Calculated properties

We ran r2SCAN+U on CrLaSbO6 (Cc, #9) and found that its C11 is 254 GPa, its C12 is 132 GPa, its C13 is 91.2 GPa, its C22 is 262 GPa, its C23 is 95.5 GPa and its C33 is 176 GPa. We ran r²SCAN on Ir3Co (Pmm2, #25) and found that its shear modulus G is 153 GPa, its elastic modulus is 396 GPa, its Poisson ratio is 0.30, its ρ_calc is 19.4 g/cm³, its bulk modulus under hydrostatic loading is 325 GPa and its universal anisotropic index is 0.28. We ran r2SCAN+rVV10 on C3H8ON2 (P21212, #18) and found that its mean Bader effective charge QB of C is 0.91 e, its mean Bader effective charge QB of H is 0.15 e, its mean Bader effective charge QB of O is -1.30 e and its mean Bader effective charge QB of N is -1.31 e. When ScInO3 (P63/mmc) is calculated with r²SCAN, the number of electrons in occupied 3d states per Sc atom is 1.2, the centre of gravity of the occupied Sc 3d states with respect to the top of the valence band is -2.59 eV, the number of electrons in occupied 5s states per In atom is 0.6, the centre of gravity of the occupied In 5s states with respect to the top of the valence band is -4.20 eV, the number of electrons in occupied 5p states per In atom is 0.7 and the centre of gravity of the occupied In 5p states with respect to the top of the valence band is -2.57 eV. When MoO3 (Pc, #7) is calculated with r²SCAN, the electron effective mass perpendicular to the ab plane is 0.97 m₀, the electron effective mass along the b axis is 1.4 m₀ and the me*[100] is 1.8 m₀. We ran r2SCAN+rVV10 on Na3I2Br (Immm) and found that its principal component of the electric field gradient at the iodine site is -1.95 ×10²¹ V/m², its I quadrupolar asymmetry parameter ηQ is 0.56, its magnitude of e²qQ/h at the I site is 32.5 MHz, its highest zero-field quadrupole resonance frequency of the I nuclei is 9.25 MHz, its principal component of the electric field gradient at the bromine site is 2.23 ×10²¹ V/m² and its Br quadrupolar asymmetry parameter ηQ is 0.42. When SrB2Se4 (R-3, #148) is calculated with r2SCAN+rVV10, the ratio of bulk to shear moduli (K/G) is 2.90, the P-wave velocity VP is 3.21 km/s, the vt is 1.56 km/s, the mean sound velocity vm is 1.75 km/s, the Debye temperature (ΘD) is 178 K and the κL,min is 0.41 W/mK. When Pt8LaSrB2 (P6/mmm, #191) is calculated with r²SCAN, the cell volume per atom is 16.8 Å³ per atom.